The In_Si defect (site 2 of 2) in W2TiSi2C5 (#160) (1 of 8 replaced) was studied in r2SCAN+SOC, where its substitution energy equals 2.11 eV.

The B_Si defect (site 11 of 11) in ordered Ge0.3125Si0.6875 (#8) (1 of 22 replaced) was studied in DFT (PBEsol), where its substitution energy equals 0.82 eV.

Within DFT (PBEsol), Ge substituting for In in Ti2Pd2InSb (Fdd2) (1 in 4) is found to have a substitution energy of -0.20 eV.

The Ga_Ge defect in GeSi2 (#194) (1 of 12 replaced) was studied in DFT (r2SCAN), where its substitution energy equals 0.20 eV.

The Sb_Au defect in Pd2AuSe3 (#164) (1 of 6 replaced) was studied in DFT (LDA) (remark: doubtful: it includes the strain energy of another functional's geometry), where its substitution energy equals -1.18 eV.

The Hf_W defect in WAl5 (#182) (1 of 6 replaced) was studied in hybrid DFT (HSE06), where its substitution energy equals 0.07 eV.

In substituting for Sn in Ta5VSn2 (P-4m2) (1 in 8) was studied in DFT (PBEsol), where its substitution energy equals 0.82 eV.

Within DFT (LDA), the Mo_Ru defect (next to 4 Al and 4 Ti) in Ti2Ru3IrAl2 (#123) (1 of 12 replaced) (remark: doubtful: it includes the strain energy of another functional's geometry) is found to have a substitution energy of 2.04 eV.

Ge substituting for Si in Zn2SnSiN4 (Pmn21) (1 in 4) was studied in hybrid DFT (HSE06) (remark: doubtful: it includes the strain energy of another functional's geometry), where its substitution energy equals 2.45 eV.

Within DFT (r2SCAN), Ca substituting for Na (6-fold site) in Fr2Na3I5 (C2/m) (1 in 9) (remark: doubtful) is found to have a substitution energy of 0.97 eV.

Within r2SCAN+SOC, the W_Zr defect in Zr2Ir6B (#123) (1 of 8 replaced) (remark: doubtful: it includes the strain energy of another functional's geometry) is found to have a substitution energy of 3.08 eV.

Within SevenNet-l3i5 (machine-learned potential), the B_Si defect in CdSiN2 (#122) (1 of 8 replaced) is found to have a substitution energy of 2.53 eV.